Calculated properties

Formula	Space group	Case	Theory	Surface energy [J/m2]
(010) ordered In0.6Ga0.4P0.4As0.6 surface	Cm	8.2 Å slab	MACE-MPA-0 (machine-learned potential)	0.50